Computed values

crystal, space group, case, functional, remark, result
ZrNiGe, Pnma, "(010) surface, 3.9 Å film", r2SCAN+rVV10, -, work function 4.38 eV
Fe3Ni2, Pmna, "(100) surface, 8.0 Å film", DFT-LDA, -, density of states within about 0.2 eV of the Fermi level 1.233 states/eV per atom; spin polarisation near the Fermi level -38.55 %; largest spin moment on one atom 2.593 μB
WRu3CoSi5, P4mm, "Fe substituting for Ru (next to 1 Co, 4 Ru, 8 Si and 1 W), 1 in 12", DFT (PBEsol), -, density of states within about 0.4 eV of the Fermi level 0.483 states/eV per atom
cubic Pd-In compound Pd3In7, "Im-3m, #229", "Ta_In center (7-fold site), 1 out of 28", SOGGA, doubtful: it includes the strain energy of another functional's geometry, substitution energy 2.27 eV
tetragonal Ca4MnCu5Ni2As8, "I-42m, #121", -, PET-OMat-S (machine-learned potential), -, shear modulus (Hill average) 30.95 GPa; Young's modulus (Hill average) 81.44 GPa; highest zone-centre vibration of the computed cell 250.8 cm⁻¹; energy of mixing from Ca2Cu3NiAs4 and Ca2Mn3NiAs4 in the P-4m2 structure -15.66 meV/atom; Poisson's ratio (Hill average) 0.316; longitudinal speed of sound in a polycrystal 4.428 km/s
monoclinic MoNbAs3 (molybdenum niobium arsenide), "C2/m, #12", "neutral V_As center (next to 3 Mo and 1 Nb), simulation box of 30 atoms", DFT (r2SCAN), -, mean outward shift of the defect site's first shell of neighbours -0.082 Å; largest shift of a host atom 0.200 Å
tetragonal Nb-W-Pt compound Nb6WPt(100) surface, "I4/mmm, #139", 6.9 Å thick film, SOGGA, -, computed band gap 0.00 eV
scheelite-type BaWO4, I41/a, "Cd substituting for W, 1 in 8", DFT (PBEsol), doubtful: this method may have relaxed the cell to another structure than the given one, largest spin moment on one atom 0.559 μB
hexagonal Hf4ZnN2S, "P-6m2, #187", "neutral N_i center, simulation box of 32 atoms", WC, -, density of states within about 0.4 eV of the Fermi level 0.303 states/eV per atom
Hf2Sn, -, "(001) film, about 14 Å thick", DFT (PBEsol), -, density of states within about 0.2 eV of the Fermi level 1.192 states/eV per atom
hexagonal Sr-Pt-Ga compound SrPtGa, "P-6m2, #187", -, optB88-vdW, -, density of states within about 0.2 eV of the Fermi level 0.592 states/eV per atom; mean Fermi velocity 5.815 10⁵ m/s
rhombohedral GaAl2BAs4, "R3m, #160", -, mBEEF, -, computed widest gap near the Fermi level 0.612 eV; computed gap between filled and empty levels 0.612 eV
cubic Ti3Cu2O (titanium copper oxide), "P4_132, #213", "Ni_Cu center, 1 out of 8", TM, -, density of states within about 0.4 eV of the Fermi level 0.948 states/eV per atom
Cs2NaScH6, No. 225, "neutral Na-on-Sc antisite, 40-atom simulation cell, with respect to the elemental phases", SCAN+rVV10, -, formation energy 6.10 eV
2H-tantalum disulfide, -, "Bi_Ta center, 25% Bi doping", rVV10, -, density of states within about 0.4 eV of the Fermi level 0.692 states/eV per atom
akimotoite (magnesium metasilicate), "R-3, #148", "Sb_Mg center, 1 out of 14", r2SCAN+rVV10, -, net spin moment of the cell 1 μB; largest spin moment on one atom 0.214 μB
rhombohedral Ta-Nb-Co compound TaNb6Co6(10-11) surface, "R-3m, #166", 4.2 Å thick film, DFT (r2SCAN), doubtful, work function 4.03 eV
monoclinic Ti-Rh-Co compound Ti3RhCo8, "P2/m, #10", -, DFT (PBEsol), -, shear modulus (Hill average) 113.8 GPa; Young's modulus (Hill average) 294.2 GPa; largest spin moment on one atom 0.262 μB; Poisson's ratio (Hill average) 0.293; longitudinal speed of sound in a polycrystal 6.650 km/s; transverse speed of sound in a polycrystal 3.599 km/s
tetragonal Ta-Nb-W compound Ta4NbW(110) surface, "P4/mmm, #123", 6.9 Å thick film, DFT (PBEsol), -, surface energy 2.72 J/m2
tetragonal Ni5GaSe8 (nickel gallium selenide), "I-4m2, #119", -, SCAN+rVV10, -, density of states within about 0.4 eV of the Fermi level 0.600 states/eV per atom
rhombohedral Au-Cu-Sn compound AuCu5Sn6, "R-3, #148", "In_Sn center, 1 out of 12", hybrid DFT (HSE06), -, density of states within about 0.4 eV of the Fermi level 0.279 states/eV per atom
TaCo4Ag, F-43m, "Cu substituting for Ag, 1 in 4", DFT-LDA, -, density of states within about 0.4 eV of the Fermi level 1.451 states/eV per atom; spin polarisation near the Fermi level -24.05 %; largest spin moment on one atom 0.513 μB
tetragonal ordered CoGe0.2Si0.8(110) surface, "P4/m, #83", 9.1 Å thick film, BEEF-vdW, -, work function 4.87 eV
orthorhombic Mg-Y-Ni compound Mg2YNi, "Cmcm, #63", -, DFT (r2SCAN), -, density of states within about 0.2 eV of the Fermi level 0.576 states/eV per atom